Within r2SCAN ΔSCF on HSE06 geometries, a Zr atom (bonded to 7 O at 1.98 to 2.39 Å; 2.9 Å from the defect's centre; 0.9 Å into the amorphous ZrO2 from the interface) at an O vacancy (charge +1; spin moment 1 μB; 2.8 Å into the amorphous ZrO2 from the interface) in a stack of non-crystalline ZrO2 layer over a non-crystalline SiO2 underlayer (remark: atoms' shifts narrowly missed their lab check; one small model of the interface; the mean of any spin-split line; includes a wider rearrangement of the stack; atoms move off their sites) is found to have a core-level Zr 3d binding-energy shift (relative to the mean line inside the amorphous ZrO2 without the defect) of -0.83 eV.
Within PBEsol on HSE06 geometries, Ge on Si's site next to interstitial Cu in diamond cubic Si in Fd-3m (charge 0, spin 1/2, about C2v symmetry, nucleus: Si with 4 Si at 2.35 to 2.39 Å and 1 Cu at 2.42 Å, 2.42 Å from the atom with the most spin, mean of 2 alike) (remark: probably depends on the cell's size) is found to have a net spin on the atom (in its Voronoi cell) of 0.017 electrons.
an O vacancy holding one H in amorphous In-Ta oxide (In:Ta = 5:1) (mean over sites) was studied in HSE06 (relaxed in HSE06) (remark: a learned potential made the glass; not checked against measurements; leaves out levels buried in the valence band, so may be too shallow), where its filled Kohn-Sham defect level relative to the conduction band minimum (charge -1) equals -1.33 eV.
Within one-shot HSE06 on r2SCAN+rVV10 orbitals and geometries, a slab model of the tetragonal Hf0.5Zr0.5O2 (101) surface (P42/nmc, free-standing, 6 cation layers) (hkl in the 3.6 × 3.6 × 5.2 Å setting, alternating-plane Hf/Zr ordering, unpassivated, 2 Lu-substituted Hf sites and 1 O vacancy per 45 Å² cell, dopants in the second cation layer) (remark: not checked against measurements) is found to have a solution energy (taking up bixbyite Lu2O3 and giving off monoclinic HfO2) of -0.653 eV per Lu.
InGaZnO4:Ta (R3m, 11.1% substitution on the Ga site, [Ta] = 1.4×10²¹ cm⁻³) (crystalline, separate Ga and Zn layers, periodic dopants (q = 0, site sym. m), undoped r2SCAN cell, w/o SOC) was studied in TASK on r2SCAN geometries (remark: not checked against measurements; another form is close in energy, and other methods may prefer it), where its dopant scattering potential for electrons (rms matrix element times cell volume, between states 0.73 Å⁻¹ apart and 1.51 eV from the band edge) equals 63 eV Å³.
S_{i} migration in tetragonal dititanium nitride in P42/mnm, No. 136 (S on the N site with that atom kicked out in the ground state, along the fastest diffusion direction, [001], H2S and H2 at 1 bar each, assuming a dilute solution and no compound formation) was studied in PBEsol + harmonic transition-state theory on rescaled r2SCAN geometries and vibrations (remark: not checked against measurements; the lowest interstitial has a host atom off its site, which may take a high barrier to reach; in the undisturbed crystal it would dissolve less, bind to vacancies more strongly and perhaps move faster; one saddle of the network is mostly a move of host atoms, with an assumed prefactor; reaching this path from the most stable site may cost more), where its log10 of the permeability in atoms/(m s) (400 °C) equals 15.0 and its log10 of the permeability in atoms/(m s) (800 °C) equals 16.7.
Within r2SCAN on HSE06 geometries, a pair made of Zr substituting for Hf and the Cu interstitial in monoclinic hafnium dioxide in P21/c, No. 14 (charge 0, spin 1/2, about C1 symmetry, nucleus: O with 3 Hf at 2.12 to 2.22 Å and 1 Zr at 2.32 Å, 2.32 Å from the atom with the most spin) (remark: this charge is never the stable one; in a test radical the isotropic part was over 25% off the all-electron value) is found to have an isotropic ¹⁷O hyperfine coupling a of -14.7 MHz and an axial ¹⁷O hyperfine coupling b (A∥ = a + 2b) of -6.86 MHz.
oxygen-modified NiSi(010) (initially bare, 14.2 adsorbed O/nm², Pnma indexing with b as the smallest lattice constant) (1.13 nm² surface cell) was studied in r2SCAN+rVV10 (remark: a rebuilt layer, which a real surface needn't reach; from a provisional projection; the starting surface has a lower form), where its mean ICOHP of the intact back bonds to Ni before the modification (surface Si bonded to 3 O of the added atoms) equals -2.17 eV and its mean ICOHP of the intact back bonds to Ni after the modification (surface Si bonded to 3 O of the added atoms) equals -1.61 eV.
Within RPBE//r2SCAN+rVV10, the reaction N(g) → N(surface) on N-covered W(110) at a coverage of 7.1 N atoms/nm², starting from the clean surface (0.85 nm² surface cell) (remark: r2SCAN+rVV10 missed its lab check) is found to have a mean reaction energy (from zero up to this coverage) of -6.45 eV.
gallium-doped wurtzite ZnO (12.5% of the cation sites) with 6.25% compensating cation vacancies (fully relaxed Zn39Ga6O48 supercell, one special quasi-random structure) was studied in DFT-LDA (remark: the same calculation in r2SCAN+rVV10 missed its lab check), where its optical permittivity perpendicular to c equals 4.65 and its optical permittivity along c equals 4.72.
An ordered monolayer of the thiol C8H18S (R-SH → RS* + ½ H2, R = octyl) on bare Ni(111) (5.5 molecules per nm², 2 per cell) was studied in rev-vdW-DF2, where its number of gauche bonds in the tails equals 0 per cell, its mean number of bonds to the surface equals 2.5 per molecule and its mean bond length from the molecule's S to the surface's Ni equals 2.21 Å.
Within B3LYP-D4/C-PCM, the first transition state of Si-O bond breaking in the wet etching of SiO2 by aqueous HF2⁻ (cluster model Si(OSiH3)F2-OSiH3) (2 further explicit waters, etchant at 1 mol/L, associative path; at this point: Si-F forms) is found to have a Si-O distance (bond to the leaving group) of 1.613 Å, a magnitude of the imaginary frequency of 150 cm-1, a Si-F distance (forming bond) of 2.239 Å and an angle between the forming bond and the bond to the leaving group of 82 degrees.
Within LAK on r2SCAN geometries, an O atom (bonded to 2 In, 1 Ga and 1 Zn; 3.25 Å from the defect) at an O vacancy holding two H (charge +2; as one H on metal and a hydroxyl; the missing O was bonded to 3 In and 1 Zn; nearest metals Zn at 1.9 Å, In at 2.1 Å, In at 2.2 Å, Ga at 3.7 Å and In at 3.8 Å) in amorphous In-Ga-Zn oxide (In:Ga:Zn = 2:1:2) (remark: such values missed their lab check; a learned potential made the glass; the sign means little, as η is near 1) is found to have a quadrupole coupling C_Q of ¹⁷O of -2.61 MHz.
Within r2SCAN meta-GGA, an O atom (neighbours In at 2.12 Å (which has 5 O), In at 2.19 Å (4 O), In at 2.33 Å (5 O), Zn at 2.37 Å (4 O); 2.43 Å from the defect) at an O vacancy (charge +2; the missing O was bonded to 3 In; nearest metals In at 2.3 Å, In at 2.5 Å, In at 2.8 Å, In at 3.2 Å and In at 3.2 Å) in non-crystalline In-Zn oxide of metal composition In:Zn = 5:1 (remark: not checked against measurements; a learned potential made the glass; without the cell's charged background, about 0.2 eV higher per unit of positive charge; with the core hole its sign may differ) is found to have an initial-state O 1s binding-energy shift (relative to its element's mean in the defect-free film) of 1.40 eV and an initial-state O 1s binding-energy shift (relative to the same atom without the defect) of 0.58 eV.
the silicon nitride wet-etch step in which water, aided by NH3, cleaves the Si-N bond of the model cluster Si(OH)3-NHSi(OH)3 in aqueous solution (1 M etchant, 3 more waters treated explicitly, associative channel) was studied in ωB97M-V/C-PCM//B3LYP-D4 (remark: this method missed its lab check; ωB97M-V's Si-N barriers are far below those from measured etch rates), where its Gibbs energy barrier at 25 °C (largest rise from the reactants or any minimum reached first) equals 67.6 kJ/mol and its log10 of the Eyring rate per bond in s⁻¹ (25 °C, 1 mol/L of etchant) equals 1.0.
Within RPBE on r2SCAN geometries, Rh migration by the vacancy mechanism in TaC in Fm-3m (on Ta's site, paired with a vacancy of Ta) (remark: not checked against measurements; activation energies built on it missed their lab check) is found to have a migration barrier (in all three dimensions) of 4.43 eV and a top of the highest hop in which the guest moves (above the lowest guest-vacancy pair) of 2.04 eV.